We ran HSE06 on r2SCAN geometries on a Ga atom (bonded to 4 O at 1.84 to 1.89 Å) in amorphous InGaZnO$_4$ quenched at 270 K/ps (melt-quench model no. 8, without defects) (remark: such values missed their lab check; a learned potential made the glass) and found that its ⁷¹Ga quadrupolar coupling constant C_Q is 18.0 MHz.